{"formula": "copper magnesium chloride CuMg₂Cl₆", "sg": "C2/m, No. 12", "xc": "r2SCAN+U+rVV10", "mean Bader charge (Cu) [e]": 1.05, "mean Bader charge (Mg) [e]": 1.74, "mean Bader charge (Cl) [e]": -0.75}